{"compound": "TiPd8Al2", "space_group": "Immm", "method": "r²SCAN", "principal EFG component V_zz at the Ti site [×10²¹ V/m²]": 0.59, "EFG asymmetry (Ti)": 0.05, "absolute value of eQV_zz/h at the titanium nucleus [MHz]": 3.50, "position of the highest-frequency peak in the titanium NQR spectrum [MHz]": 0.750, "principal EFG component V_zz at the Al site [×10²¹ V/m²]": 0.87, "EFG asymmetry (Al)": 0.59}
{"compound": "BaPd2Si4", "space_group": "I4/mmm", "method": "r²SCAN", "principal EFG component V_zz at the Ba site [×10²¹ V/m²]": -5.91, "EFG asymmetry (Ba)": 0.00, "absolute value of eQV_zz/h at the barium nucleus [MHz]": 33.7, "position of the highest-frequency peak in the barium NQR spectrum [MHz]": 16.9, "principal EFG component V_zz at the Pd site [×10²¹ V/m²]": -0.22, "EFG asymmetry (Pd)": 0.00}
{"compound": "MgNi2Ge", "space_group": "Cmcm", "method": "r²SCAN", "principal EFG component V_zz at the Mg site [×10²¹ V/m²]": 0.93, "EFG asymmetry (Mg)": 0.35, "absolute value of eQV_zz/h at the magnesium nucleus [MHz]": 4.45, "position of the highest-frequency peak in the magnesium NQR spectrum [MHz]": 1.30, "principal EFG component V_zz at the Ni site [×10²¹ V/m²]": -1.33, "EFG asymmetry (Ni)": 0.45}
{"compound": "Rb3BrCl2", "space_group": "Immm", "method": "r²SCAN+rVV10", "principal EFG component V_zz at the Br site [×10²¹ V/m²]": 0.99, "EFG asymmetry (Br)": 0.50, "absolute value of eQV_zz/h at the bromine nucleus [MHz]": 7.42, "position of the highest-frequency peak in the bromine NQR spectrum [MHz]": 3.86, "principal EFG component V_zz at the Cl site [×10²¹ V/m²]": -0.21, "EFG asymmetry (Cl)": 0.96}
{"compound": "Co4InAs3", "space_group": "Imm2", "method": "r²SCAN", "principal EFG component V_zz at the In site [×10²¹ V/m²]": -6.67, "EFG asymmetry (In)": 0.47, "absolute value of eQV_zz/h at the indium nucleus [MHz]": 125, "position of the highest-frequency peak in the indium NQR spectrum [MHz]": 20.4}
{"compound": "Rb2(N3)I", "space_group": "P4/mbm", "method": "r²SCAN+rVV10", "principal EFG component V_zz at the Rb site [×10²¹ V/m²]": 0.52, "EFG asymmetry (Rb)": 0.00, "absolute value of eQV_zz/h at the rubidium nucleus [MHz]": 1.69, "position of the highest-frequency peak in the rubidium NQR spectrum [MHz]": 0.846, "principal EFG component V_zz at the I site [×10²¹ V/m²]": 2.23, "EFG asymmetry (I)": 0.48}
{"compound": "MgCrO4", "space_group": "Cmcm", "method": "r²SCAN", "principal EFG component V_zz at the Mg site [×10²¹ V/m²]": 0.47, "EFG asymmetry (Mg)": 0.77, "absolute value of eQV_zz/h at the magnesium nucleus [MHz]": 2.27, "position of the highest-frequency peak in the magnesium NQR spectrum [MHz]": 0.623, "principal EFG component V_zz at the Cr site [×10²¹ V/m²]": 1.27, "EFG asymmetry (Cr)": 0.99}
{"compound": "YRuGa4", "space_group": "P2_1/m", "method": "r²SCAN", "principal EFG component V_zz at the Y site [×10²¹ V/m²]": -3.52, "EFG asymmetry (Y)": 0.19, "principal EFG component V_zz at the Ru site [×10²¹ V/m²]": 4.54, "EFG asymmetry (Ru)": 0.98, "absolute value of eQV_zz/h at the ruthenium nucleus [MHz]": 50.5, "position of the highest-frequency peak in the ruthenium NQR spectrum [MHz]": 13.4}